Si0.5Ge0.5(100) (2×1) reconstruction with one H on each atom of the dimers, etch step (*Si)GeH3 + H(g) → *Si• + GeH4(g) (H• breaking the last Ge-Si back bond, from the Ge side; once the site has reacted with 2 H2), at a site where one Ge atom starts bonded to H at 1.53, H at 1.53, H at 1.54, Si at 2.39 Å, 1.22 nm² cell; HSE06-D3(BJ)//r2SCAN+rVV10 with a ωB97M-V cluster correction (remark: not checked against measurements; one random arrangement of the alloy); energy of the adsorbed products relative to the separated reactants, before desorption -1.39 eV